HSE06 gives a (110) slab of Co3Cu2Al8 in Cmmm, #65 (19.6 Å thick film) (remark: doubtful: it includes the strain energy of another functional's geometry) a surface energy γ of 1.50 J/m^2.
HSE06 gives Mn_Ta (site 3 of 3) in HfTa5C6 in C2/m, #12 (on 1 of 15 sublattice sites) a density of states N(E) averaged over approximately E_F ± 0.4 eV of 0.224 states/eV per atom, a degree of spin polarisation around E_F of 3.49 %, a total spin magnetic moment of the cell of 4.245 Bohr magnetons and a largest atomic spin magnetic moment of 4.030 Bohr magnetons.
r²SCAN+rVV10 predicts that VMnFeGa in F-43m (remark: doubtful: it includes the strain energy of another functional's geometry) has a formation energy per atom of -0.22 eV/atom.
rev-vdW-DF2 predicts that Li2Y2IBr7 in Cm, #8 has an E_mix (ref. LiYI4 and LiYBr4, both P2/m) of 4.022 meV per atom.
optB88-vdW gives neutral Se_S (next to 2 Mo and 1 Nb) in NbMoS2Se2 in P-1, #2 (supercell size: 24 atoms, reference: pure elements) (remark: doubtful: it includes the strain energy of another functional's geometry) a defect formation energy of 0.70 eV.
HSE06 predicts that a (001) slab of Cu4ZrS4 in I-42m, #121 (10.7 Å thick film) has an ionization potential of 6.63 eV.
r2SCAN predicts that Pd10Au2InBi3 in Pmmm, #47 has an E_mix (ref. Pd5AuIn2 and Pd5AuBi2, both I4/mmm) of -10.39 meV per atom.
r2SCAN gives Ca3La2 in R-3m, #166 a density of states N(E) averaged over approximately E_F ± 0.2 eV of 1.219 states/eV per atom.